Computed values

1. Mo/TiN/Mo trilayer of bcc Mo(110) and approximately 10 Å of TiN quenched from the melt, the lowest in energy of 3 small samples, listed from the bottom up, close-packed rows parallel: r2SCAN + Landauer transport (remark: this method missed its lab check on sharp joins of pure metals; a learned potential made the glass; the film has reacted with the leads) resistance-area product 4.10 fΩ m², mean electron reflection probability 82.6 %, specific Landauer conductance (per unit area) 0.2016 ×10¹⁵ S/m²
2. the reaction AlHF* → AlH* + F* on Al-terminated γ-TiAl(110): r2SCAN+rVV10//rev-vdW-DF2 (remark: the same calculation in rev-vdW-DF2 missed its lab check; the slab's lower magnetic state isn't used) activation barrier relative to the adsorbed reactant 0.56 eV
3. 4H-SiC (space group P63mc), B on C's site next to Cl on C's site, 4H polytype, charge 0, C1 symmetry, local vibrational mode: the only one, mainly a stretch of Si-B: PBEsol at r2SCAN's lattice (remark: may lie within the host's longitudinal optical band) harmonic vibrational frequency 961 cm⁻¹
4. Cu3Al (space group Pmmn), with the a axis shorter than b: TASK (remark: not checked against measurements) G/A (ballistic) across (001) 0.928 ×10¹⁵ S/m², G/A (ballistic) across (100) 1.05 ×10¹⁵ S/m², G/A (ballistic) across (010) 0.931 ×10¹⁵ S/m², G/A (ballistic) across (110) 0.989 ×10¹⁵ S/m², G/A (ballistic) across (101) 1.01 ×10¹⁵ S/m², G/A (ballistic) across (011) 0.948 ×10¹⁵ S/m²